Computed values

CO adsorbed on bare α-quartz SiO₂(0001) with siloxane-bridge termination, molecular adsorption, coverage 0.70 nm⁻²; r²SCAN+rVV10; surface deformation energy: 0.00 eV; distortion energy of the adsorbate, E_dist,ads: 0.00 eV; adsorbate-slab interaction energy, excluding deformation energies: -0.13 eV; E_c^nl contribution to E_ads: -0.08 eV; change in zero-point energy upon adsorption: 0.02 eV; highest harmonic ν̃ of the adsorbate: 2191 1/cm
gaseous Ta(OMe)2⁻, triplet, anion of: dimethoxotantalum; ωB97X-D3(BJ) (remark: a ground state's spin is unsure); Ta–O interatomic distance (central atom to ligand): 1.919 Å; O–Ta–O angle: 180 deg
gas-phase reaction Al(OtBu)3 + HF → AlF(OtBu)2 + tBuOH; PBE0-D3(BJ) (remark: not checked against measurements); enthalpy change of the reaction at 298 K: -39.6 kJ/mol; entropy change of the reaction at 298 K and 1 bar: 52 J/(mol K)
the reaction CH3* → CH2* + H* on Mo(110) precovered with 5.3 CH3 per nm², 1.12 nm² cell; optB88-vdW//rev-vdW-DF2 (remark: the same calculation in rev-vdW-DF2 missed its lab check on clean surfaces' barriers; the layer rearranges into a higher form than its reference, and a lower one may exist); transition-state energy relative to the separately adsorbed products: 1.00 eV